Computed values

crystal & system & theory & remark & log10 of the equilibrium fractional coverage by the intact molecule at 250 °C, ignoring reactions \\
\hline
bare Cu(111) surface & bis(ethylcyclopentadienyl)ruthenium adsorbed on a full inhibitor layer of butylamine (bound by BuNH2 → C4H10N* + ½ H2; 6.1 per nm²), 1.48 nm² slab cell, gas phase at 10 Pa & transition-state theory on optB88-vdW//r2SCAN+rVV10 & not checked against measurements; with estimated vibrations & -9.9 \\
Ru(0001) at full monolayer H* coverage on fcc sites & MoCl5 adsorbed, 1.01 nm² slab cell, gas phase at 10 Pa & transition-state theory on r2SCAN+rVV10 & not checked against measurements; another reaction may be faster; crowded by its periodic images; the adsorbed molecule is an ion & -5.6 \\